Q: What does BEEF-vdW against the same mixture relaxed again give for Zr3Al2 in P42/mnm (compare: mixture)?
A: The E(compound) − E(competing-phase mixture) in BEEF-vdW is 34 meV/atom.

Task: estimate the BEEF-vdW against the same mixture relaxed again result for TaNbN2 in P-6m2 (compare: mixture).
Answer: E(compound) − E(competing-phase mixture) in BEEF-vdW 15 meV/atom

Q: What does BEEF-vdW against the same mixture give for PbAl2S3 in P-3m1 (compare: mixture)?
A: The E(compound) − E(competing-phase mixture) in BEEF-vdW is 38 meV/atom.

Q: What does BEEF-vdW against the same mixture relaxed again give for Nb5Ge4 in P1 (compare: mixture)?
A: The E(compound) − E(competing-phase mixture) in BEEF-vdW is 95 meV/atom.

Q: What does BEEF-vdW against the same mixture relaxed again give for GaHf2AsSeS in P-4m2 (compare: mixture)?
A: The E(compound) − E(competing-phase mixture) in BEEF-vdW is 64 meV/atom.

Task: estimate the BEEF-vdW against the same mixture relaxed again result for Mn4ScN5 in R-3m (compare: mixture).
Answer: E(compound) − E(competing-phase mixture) in BEEF-vdW 44 meV/atom